Simulation summary

[CCSD(T)//ωB97X-D3(BJ)] gas-phase dissociative electron attachment e⁻ + NiCpH → NiCp + H⁻ (remark: not checked against measurements): thermodynamic threshold energy at 0 K = 2.04 eV
[B2GP-PLYP-D3(BJ)//ωB97X-D3(BJ)] gas-phase dissociative ionization e⁻ + Ta(NtBu)F3 → TaF3⁺ + NtBu + 2 e⁻ (remark: not checked against measurements): thermodynamic threshold energy at 0 K = 14.34 eV
[r2SCAN-D4//ωB97X-D3(BJ)] gas-phase ion-pair formation e⁻ + MoCp2Me2 → MoCp2Me⁺ + CH3⁻ + e⁻ (remark: not checked against measurements; a ground state's spin is unsure): thermodynamic threshold energy at 0 K = 7.59 eV
[PBE0-D3(BJ)//ωB97X-D3(BJ)] gas-phase dissociative ionization e⁻ + InMeBr → InMe + Br⁺ + 2 e⁻ (remark: not checked against measurements): thermodynamic threshold energy at 0 K = 14.11 eV
[ωB97M-V//ωB97X-D3(BJ)] the gas-phase dissociative electron attachment e⁻ + Ni(EtCp)F → NiF⁻ + EtCp (remark: not checked against measurements; a ground state's spin is unsure; an electronic state is unsure): thermodynamic threshold energy at 0 K = 2.08 eV
[PBE0-D3(BJ)//ωB97X-D3(BJ)] the gas-phase dissociative ionization e⁻ + TeMe(NCO) → TeMe⁺ + NCO + 2 e⁻ (remark: not checked against measurements): thermodynamic threshold energy at 0 K = 10.89 eV
[B2GP-PLYP-D3(BJ)//ωB97X-D3(BJ)] the gas-phase dissociative ionization e⁻ + TiCl3(O2CH) → TiCl2(O2CH)⁺ + Cl + 2 e⁻ (remark: not checked against measurements): thermodynamic threshold energy at 0 K = 11.54 eV
[B2GP-PLYP-D3(BJ)//ωB97X-D3(BJ)] gas-phase electron-impact dissociative ionization e + Pt(CO)₃(NH₃) → Pt(CO)₂(NH₃)⁺ + CO + 2e (remark: not checked against measurements): thermodynamic threshold energy at 0 K = 8.36 eV
[B2GP-PLYP-D3(BJ)//ωB97X-D3(BJ)] the gas-phase ion-pair formation e⁻ + AlCl2(OH2) → AlCl(OH2)⁺ + Cl⁻ + e⁻ (remark: not checked against measurements): thermodynamic threshold energy at 0 K = 7.47 eV
[CCSD(T)//ωB97X-D3(BJ)] gas-phase dissociative ionization e⁻ + HfEtCl3 → HfCl3⁺ + C2H5 + 2 e⁻ (remark: not checked against measurements): thermodynamic threshold energy at 0 K = 10.96 eV
[r2SCAN-D4//ωB97X-D3(BJ)] polar dissociation of an isolated SnFI₂ molecule to SnFI⁺ and I⁻ by electron impact (remark: not checked against measurements): thermodynamic threshold energy at 0 K = 7.22 eV
[B2GP-PLYP-D3(BJ)//ωB97X-D3(BJ)] the gas-phase dissociative ionization e⁻ + AlH2(NMe2) → AlH(NMe2)⁺ + H + 2 e⁻ (remark: not checked against measurements): thermodynamic threshold energy at 0 K = 10.18 eV